{"formula": "Er4Co4BC3", "sg": "Fmmm", "xc": "DFT-PBEsol", "density [g/cm³]": 9.024, "mean distance to the nearest neighbour [Å]": 2.016, "lattice constant a [Å]": 7.169, "lattice constant b [Å]": 7.311, "lattice constant c [Å]": 13.36, "mean distance from C to its 2 nearest neighbours [Å]": 1.794}
{"formula": "monoclinic Ca4Cu2SO5", "sg": "C2/m, no. 12", "xc": "DFT-r2SCAN", "density [g/cm³]": 3.674, "mean distance to the nearest neighbour [Å]": 2.077, "lattice constant a [Å]": 6.379, "lattice constant b [Å]": 11.76, "lattice constant c [Å]": 4.863, "β of the conventional cell [°]": 98.12}
{"formula": "Ti5SiCN3", "sg": "Imm2", "xc": "DFT-PBEsol", "density [g/cm³]": 5.000, "mean distance to the nearest neighbour [Å]": 2.099, "lattice constant a [Å]": 3.009, "lattice constant b [Å]": 4.484, "lattice constant c [Å]": 15.83, "mean distance from C to its 6 nearest neighbours [Å]": 2.196}
{"formula": "rhombohedral TaRuCu3Pt intermetallic", "sg": "R3m, no. 160", "xc": "DFT-PBEsol", "density [g/cm³]": 13.91, "mean distance to the nearest neighbour [Å]": 2.524, "lattice constant a [Å]": 4.763, "lattice constant c [Å]": 12.17, "mean distance from Cu to its 6 nearest neighbours [Å]": 2.404, "mean distance from Pt to its 6 nearest neighbours [Å]": 2.450}
{"formula": "MoTaNbAlC3", "sg": "Pm", "xc": "DFT-r2SCAN", "density [g/cm³]": 8.821, "mean distance to the nearest neighbour [Å]": 2.126, "lattice constant a [Å]": 5.377, "lattice constant b [Å]": 3.105, "lattice constant c [Å]": 9.924, "β of the conventional cell [°]": 100.4}
{"formula": "tetragonal Sc3AlGe2Se2", "sg": "I4/mmm, no. 139", "xc": "DFT-r2SCAN", "density [g/cm³]": 4.702, "mean distance to the nearest neighbour [Å]": 2.629, "lattice constant a [Å]": 5.566, "lattice constant c [Å]": 10.60, "mean distance from Sc to its 6 nearest neighbours [Å]": 2.749, "mean distance from Al to its 6 nearest neighbours [Å]": 2.710}
{"formula": "triclinic Ga2AlIn3N6 (gallium aluminum indium nitride)", "sg": "P1, no. 1", "xc": "DFT-r2SCAN", "density [g/cm³]": 6.236, "mean distance to the nearest neighbour [Å]": 1.973, "lattice constant a [Å]": 5.787, "lattice constant b [Å]": 5.791, "lattice constant c [Å]": 5.794, "mean distance from Al to its 4 nearest neighbours [Å]": 1.920}
{"formula": "InAlGaP2As", "sg": "C2", "xc": "DFT-HSE06", "density [g/cm³]": 4.209, "mean distance to the nearest neighbour [Å]": 2.426, "lattice constant a [Å]": 5.668, "lattice constant b [Å]": 17.11, "lattice constant c [Å]": 5.670, "β of the conventional cell [°]": 90.22}
{"formula": "orthorhombic Zn5S3Se2", "sg": "Immm, no. 71", "xc": "DFT-r2SCAN", "density [g/cm³]": 5.595, "mean distance to the nearest neighbour [Å]": 2.542, "lattice constant a [Å]": 3.641, "lattice constant b [Å]": 5.173, "lattice constant c [Å]": 18.31, "mean distance from Zn to its 6 nearest neighbours [Å]": 2.584}
{"formula": "monoclinic Pb4Zn3SnSe4Te4", "sg": "C2/m, no. 12", "xc": "DFT-r2SCAN", "density [g/cm³]": 7.338, "mean distance to the nearest neighbour [Å]": 2.825, "lattice constant a [Å]": 14.46, "lattice constant b [Å]": 8.716, "lattice constant c [Å]": 8.715, "β of the conventional cell [°]": 125.7}
{"formula": "rhombohedral BaSb2Ga2O7", "sg": "R32, no. 155", "xc": "DFT-HSE06", "density [g/cm³]": 4.798, "mean distance to the nearest neighbour [Å]": 1.931, "lattice constant a [Å]": 5.527, "lattice constant c [Å]": 24.82, "mean distance from Ga to its 4 nearest neighbours [Å]": 1.836}
{"formula": "orthorhombic Y2CoRh3B4C2", "sg": "C222, no. 21", "xc": "DFT-r2SCAN", "density [g/cm³]": 7.154, "mean distance to the nearest neighbour [Å]": 1.901, "lattice constant a [Å]": 5.233, "lattice constant b [Å]": 10.38, "lattice constant c [Å]": 5.234, "mean distance from Rh to its 4 nearest neighbours [Å]": 2.172}
{"formula": "rhombohedral Ba4HfSn3O12 (barium hafnium tin oxide)", "sg": "R-3m, no. 166", "xc": "DFT-r2SCAN", "density [g/cm³]": 6.978, "mean distance to the nearest neighbour [Å]": 2.210, "lattice constant a [Å]": 5.935, "lattice constant c [Å]": 29.87, "mean distance from Sn to its 6 nearest neighbours [Å]": 2.080}
{"formula": "triclinic Ag3Au2In intermetallic", "sg": "P1, no. 1", "xc": "DFT-r2SCAN", "density [g/cm³]": 12.78, "mean distance to the nearest neighbour [Å]": 2.896, "lattice constant a [Å]": 5.071, "lattice constant b [Å]": 5.092, "lattice constant c [Å]": 5.592, "mean distance from Ag to its 12 nearest neighbours [Å]": 2.944}
{"formula": "hexagonal WPt3 intermetallic", "sg": "P63/mmc, no. 194", "xc": "DFT-r2SCAN", "density [g/cm³]": 20.83, "mean distance to the nearest neighbour [Å]": 2.703, "lattice constant a [Å]": 5.530, "lattice constant c [Å]": 4.630, "mean distance from Pt to its 12 nearest neighbours [Å]": 2.793}
{"formula": "orthorhombic Ag4Cu3Pd3 intermetallic", "sg": "Cmmm, no. 65", "xc": "DFT-r2SCAN", "density [g/cm³]": 10.48, "mean distance to the nearest neighbour [Å]": 2.693, "lattice constant a [Å]": 3.993, "lattice constant b [Å]": 19.70, "lattice constant c [Å]": 3.792, "mean distance from Cu to its 12 nearest neighbours [Å]": 2.751}